| formula | space group | system | functional | remark | common logarithm of the equilibrium He-to-host atom ratio in solid solution at 100 °C | common logarithm of the equilibrium He-to-host atom ratio in solid solution at 400 °C | common logarithm of the equilibrium He-to-host atom ratio in solid solution at 800 °C |
|---|---|---|---|---|---|---|---|
| Mo₃Si | Pm-3n | He interstitial, at 1 bar He, assuming no compound formation | DFT-r2SCAN | not checked against measurements | -82.7 | -48.6 | -32.7 |